Simulation summary

Q: What does PBEsol + Landauer transport give for the C11b MoSi2(110) / 1 atomic plane of rock-salt TiN(001) / C11b MoSi2(110) junction (bottom layer first, near-coincidence cell with 6, 12 and 6 surface unit cells, strain no more than 2.5%, twist angles between neighbouring crystals' close-packed directions θ1 = 3°, θ2 = 3°) (remark: the same calculation in r2SCAN missed its lab check on sharp joins of pure metals; an idealized interface; a layer is distorted or partly rebuilt; sensitive to the cell, as the crystal has few channels)?
A: The AR is 13.5 fΩ m², the mean electron reflection probability is 61.5 % and the Landauer conductance per unit cross-sectional area is 0.04557 ×10¹⁵ S/m².

Q: What does PBEsol ΔSCF on r2SCAN+rVV10 geometries give for a surface Ru atom (bonded to 6 Al and 4 Ru, and to N of the adsorbate; 0.2 Å above the adsorbate-free surface's top heavy atom; one of 2 alike) beside intact adsorbed NH2 on bare RuAl(110) (coverage 1.00 per nm²) (remark: its lab check passed, but had no case like this)?
A: The Ru 3d5/2 CLS relative to the substrate component is 0.35 eV.

Q: What does r2SCAN+rVV10//rev-vdW-DF2 give for ScSi (111) (Cmcm) (outer planes as cut: Si/Si/Sc/Sc at depths of 0.0/1.7/1.9/2.5 Å, axes: 4.0 × 9.9 × 3.7 Å) (remark: not checked against measurements)?
A: The E_vac − EF is 5.12 eV.

Q: What does LAK ΔSCF on r2SCAN geometries give for an O atom (bonded to 1 Al at 1.89 Å, 1 W at 2.01 Å and 1 Hf at 2.09 Å; bonded to the added Al; 2.0 Å into the monoclinic HfO2(010) from the electrode's outer plane) at Al on Hf's site (3.0 Å into the monoclinic HfO2(010) from the electrode's outer plane) in a stack of W(110)/m-HfO2(010)/W(110) MIM structure with 5.6 added oxygen atoms per nm² (remark: atoms' shifts narrowly missed their lab check; one small model of the interface; the oxide's binding energies are probably too high)?
A: The O 1s XPS peak position in binding energy (EF = 0, calibrated to one measured peak) is 530.00 eV.